Calculated properties

formula, symmetry, case, method, remark, CBM effective mass [m_e], expt.
In2Ga2SSe5, Cm, -, r2SCAN+D3(BJ), doubtful, 0.30, -
Sr2Te3, P-1, -, HISS, -, 0.22, -
Cs2SI2Br4, I4/mmm, -, hybrid DFT (HSE06), -, 0.39, -
NaAg3HfTe4, P-43m, +2.4% uniaxial strain parallel to [001], DFT (r2SCAN), -, 1.18, -
wurtzite magnesium telluride, -, -3% uniaxial strain parallel to [11-20], MS0, -, 0.20, -
PbF4, C2/c, -, HSE06+D3, -, 0.39, -
wurtzite cadmium sulfide, -, -, rSCAN, -, 0.14, electron mass = 0.2 m_e (0 K)
MgAl2GeO6, R-3, -, DFT (r2SCAN), -, 0.44, -
Cd6S2SeTe3, P3m1, -, SCAN, -, 0.09, -
KAlTe2, P42/m, -1.5% equibiaxial strain in (001), SOGGA, -, 0.67, -
BaMg2Si2O7, C2/c, -1% uniaxial strain along [100], DFT (PBEsol), -, 0.42, -
C10H5Cl2NO2, P-1, at 2 GPa, r2SCAN+D3(BJ), doubtful, 4.47, -
H6VO3F3, R3m, -, LDA+U, -, 7.78, -
Na2AuGaF6, C2/m, -, HLE17, -, 0.89, -
orthorhombic distrontium silicide, Pnma, -, MS2, -, 0.26, -
CF3I, Cmce, -, DFT (LDA), -, 7.69, -
1T-HfS2, P-3m1, -1% uniaxial strain along [0001], DFT (r2SCAN), -, 0.60, -
C2H6Cl5SeTa, Cmc21, -1% equibiaxial strain in (001), rVV10, doubtful, 4.17, -
La2Pd2O7, Fd-3m, -, DFT (r2SCAN), -, 1.02, -
CdZn5Se2Te4, P3m1, -, DFT (PBEsol), -, 0.08, -
Zn6SSe2Te3, Aem2, -, DFT (LDA), -, 0.08, -
gallium(II) sulfide, R-3m, at 2 GPa, rSCAN, -, 0.47, -
C3H3BrN2O3, P21/m, -, rVV10, -, 4.11, -
C10H6S2, P-1, -, SCC-DFTB+LJ (tight binding), doubtful, 7.17, -
methane, I-43m, at 0.5 GPa, vdW-DF, -, 0.66, -
cubic potassium cadmium fluoride, -, -, DFT (r2SCAN), -, 0.47, -
Na2PtC6N6, P-31m, "biaxially strained by +1.5% in the (0001) plane, cell otherwise fixed", DFT (PBEsol), -, 3.01, -
Ga2CS, P-4m2, -, AM05, -, 0.28, -
GaSCl, Amm2, -, r2SCAN+D3(BJ), -, 0.32, -
phosphorus oxybromide, Aem2, -, rev-vdW-DF2, -, 1.37, -
bismuth tungstate, Aea2, -2% equibiaxial strain in (100), hybrid DFT (HSE06), doubtful, 1.68, -
tungsten disulfide, P-6m2, -, r2SCAN+D3(BJ), -, 0.57, -